First-principles data

| Compound | Space group | Theory | D(E) averaged from about 0.2 eV below to about 0.2 eV above EF [states/eV per atom] | Voigt–Reuss–Hill shear modulus [GPa] | Young's modulus (Voigt–Reuss–Hill average) [GPa] | Elastic stiffness c11 [GPa] | Elastic stiffness c12 [GPa] | Elastic stiffness c13 [GPa] |
|---|---|---|---|---|---|---|---|---|
| tetragonal Al₅CoLa | P4/mmm | PBEsol | 0.281 | 66.15 | 159.5 | 183.6 | 46.01 | 39.86 |